At the r²SCAN+rVV10 level, Ba4Te3S in Pmmm shows a stiffness coefficient c11 of 60.9 GPa, a stiffness coefficient c12 of 10.1 GPa, a stiffness coefficient c13 of 34.1 GPa, a stiffness coefficient c22 of 82.9 GPa, a stiffness coefficient c23 of 10.2 GPa and a stiffness coefficient c33 of 61.4 GPa.

At the r²SCAN level, Sr2AgGa2 in Amm2 shows an ε_2 at 3 eV excluding the intraband (Drude) term of 10 and an ε_2 at 5 eV excluding the intraband (Drude) term of 4.0.

According to r²SCAN, SrMo2Ge2C in P4/mmm has an absolute value of eQV_zz/h at the molybdenum nucleus of 9.24 MHz, a highest-frequency Mo NQR line of 2.58 MHz, a principal component of the electric field gradient at the germanium site of 3.92 ×10²¹ V/m², an asymmetry parameter η of the Ge EFG tensor of 0.00, an absolute value of eQV_zz/h at the germanium nucleus of 18.6 MHz and a highest-frequency Ge NQR line of 3.09 MHz.

At the r²SCAN level, Pt3Cu3In2 in Pmmm shows a volume-specific absorption cross-section σ_abs/V of a small sphere in H₂O (400–700 nm) of 20 μm²/μm³ and a volume-specific absorption cross-section σ_abs/V of a small sphere in H₂O (700–1350 nm) of 4.4 μm²/μm³.

At the r²SCAN level, Sc5IrZn4 in P4/mmm shows a real part of the relative permittivity at 633 nm of -0.86 and an imaginary part of the dielectric function at 633 nm of 15.

According to r²SCAN, La2MnZnC in P4/mmm has a bulk elastic modulus of 70 GPa.

According to r²SCAN+rVV10, La6Pt2Se3S in C2/m has an ε_2 at 3 eV excluding the intraband (Drude) term of 3.6 and an ε_2 at 5 eV excluding the intraband (Drude) term of 7.7.

According to r²SCAN, Ta2FeB2 in Immm has a principal component of the electric field gradient at the boron site of 0.30 ×10²¹ V/m², an asymmetry parameter η of the B EFG tensor of 0.71, an absolute value of eQV_zz/h at the boron nucleus of 0.296 MHz and a highest-frequency B NQR line of 0.160 MHz.

At the r²SCAN+rVV10 level, KAgTiTe3 in P21/m shows a Fermi-level DOS including spin-orbit effects of 0.05 per eV per atom.

At the HSE level, SnRuS in P2_1/c shows a computed SOC-corrected band gap of 0.00 eV.

At the r²SCAN+rVV10 level, LiCaPuCl6 in P-31c shows an energy above hull (E_hull) of 44 meV/atom, an atomisation energy per atom of 4.19 eV/atom, a calculated density of 3.63 g/cm³ and an energy of formation including the spin-orbit interaction of -2.470 eV/atom.

At the r²SCAN+rVV10 level, the 119Sn Mössbauer spectrum of NaSnP in P63mc shows a Sn isomer shift δ (vs. CaSnO3 or SnO2) of 2.25 mm/s, a Sn Mössbauer ΔE_Q of 1.44 mm/s, a principal component of the electric field gradient at the tin site of -17.3 ×10²¹ V/m² and an asymmetry parameter η of the Sn EFG tensor of 0.00.

According to HSE, Rb3Ca2PbF9 in P-3m1 has a computed VBM–CBM gap of 6.4 eV.

According to r²SCAN, Y2FeIrGa4 in Amm2 has a density of electronic states at ε_F of 0.50 per eV per atom.

At the r²SCAN level, HfPd4Au4 in I4/mmm shows a Fermi-level DOS including spin-orbit effects of 0.21 per eV per atom.

According to r²SCAN+rVV10, C13H15Cl4NO4 in P2_1 has an effective mass of electrons along the crystallographic b axis of 4.5 mₑ.